First-principles data

[r2SCAN+rVV10] trimethylsiloxy-functionalized α-cristobalite SiO2(101) (2.4 OSiMe3 and 2.4 OH per nm²) with adsorbed SiH2, associative (non-dissociative) adsorption at 0.61 nm⁻² (remark: distant slab atoms move, so it may depend on the cell's size; one of several forms of this termination; at best metastable, as a reacted form is lower in r2SCAN+rVV10): adsorption-induced deformation energy of the surface = 0.33 eV, adsorbate strain energy (distortion/interaction analysis) = 0.01 eV, interaction energy between the distorted adsorbate and distorted surface = -1.48 eV, adsorption energy contribution from nonlocal vdW correlation = -0.24 eV, adsorption ΔZPE = 0.14 eV, top harmonic vibrational wavenumber of the adsorbate = 2120 cm-1
[r2SCAN+rVV10] W(NtBu)2(NMe2)2 adsorbed on bare monoclinic HfO2(-111), associative (non-dissociative) adsorption at 0.57 nm⁻²: adsorption-induced deformation energy of the surface = 0.73 eV, adsorbate strain energy (distortion/interaction analysis) = 1.82 eV, interaction energy between the distorted adsorbate and distorted surface = -5.62 eV, adsorption energy contribution from nonlocal vdW correlation = -1.28 eV
[r2SCAN+rVV10] acetic acid adsorbed on fluorinated α-Al2O3(0001), with 15.3 bridging F per nm², associative (non-dissociative) adsorption at 0.73 nm⁻²: adsorption-induced deformation energy of the surface = 0.01 eV, adsorbate strain energy (distortion/interaction analysis) = 0.00 eV, interaction energy between the distorted adsorbate and distorted surface = -0.33 eV, adsorption energy contribution from nonlocal vdW correlation = -0.20 eV
[r2SCAN+rVV10] EtSH adsorbed on Si(111), with one Cl on each top Si atom, coverage 0.87 per nm², intact: adsorption-induced deformation energy of the surface = 0.00 eV, adsorbate strain energy (distortion/interaction analysis) = 0.00 eV, interaction energy between the distorted adsorbate and distorted surface = -0.26 eV, adsorption energy contribution from nonlocal vdW correlation = -0.17 eV